DFT results

Crystal & Symmetry & Theory & Remark & Result \\
\hline
barium strontium vanadium oxide (Ba2SrV3O9) & P1 & PBE+U & - & formation enthalpy -2.9 eV atom⁻¹ \\
BeCdSi2As4 & I-4 & MACE-MPA-0 (machine-learned potential) & without LO-TO splitting & top zone-centre optical mode 439 cm⁻¹ \\